{"formula": "Al₃P₂As(010) surface", "sg": "Imm2", "case": "17.6 Å thick", "xc": "CHGNet 0.3.0 (machine-learned potential)", "surface energy γ [J m-2]": 0.5}